1. BaSr5S3I6 (space group Cm): r2SCAN+D3(BJ) (remark: doubtful) effective mass of electrons 0.82 m_0
2. Ba4Hg2AsP3 (space group Cm): PBEsol (remark: doubtful: the gap is so narrow that the bands may be inverted) effective mass of electrons 0.14 m_0
3. Cs2LaBiSe4 (space group P2/m): HSE06 effective mass of electrons 0.33 m_0
4. PbSnTe2 (space group Amm2), nanosheet, 1 monolayer: r2SCAN+rVV10 effective mass of electrons 0.11 m_0
5. Sb2STe2 (space group R-3m), nanosheet, 1 monolayer: r2SCAN+D3(BJ) effective mass of electrons 0.12 m_0
6. PbSn2S2Se (space group Cmc21): LAK effective mass of electrons 0.35 m_0
7. α-ZrI2 (space group P21/m), sheet, 4 layers: r2SCAN+D3(BJ) effective mass of electrons 0.63 m_0
8. Al10As8BiP (space group P-4): r2SCAN+rVV10 effective mass of electrons 0.30 m_0
9. SrPb2C3O9 (space group C2): mBJ effective mass of electrons 1.36 m_0
10. YSc2N3 (space group Cmcm): TASK effective mass of electrons 0.44 m_0
11. CuGa2PSeS (space group C2221): r²SCAN effective mass of electrons 0.14 m_0
12. LaTl2BiSe4 (space group P2/m): rSCAN effective mass of electrons 0.21 m_0